Interstitial lithium (Liᵢ) diffusion in ordered Hf₀.₅Zr₀.₅O₂ (ordered ferroelectric, 1+ charge state) was studied in CCSD(T) embedded in RPA+ (remark: this method missed its lab check), where its migration barrier (along [1 0 0]) equals 1.20 eV.
Within r2SCAN with HSE06 band edges, a lithium-on-zinc substitution in BaZn₂O₃ (space group Immm) (at the allowed chemical potentials that minimize its formation energy) (remark: further charges may be stable) is found to have a formation energy with Fermi level at valence band top (charge +1) of 1.40 eV and a formation energy with Fermi level at valence band top (charge -1) of 1.31 eV.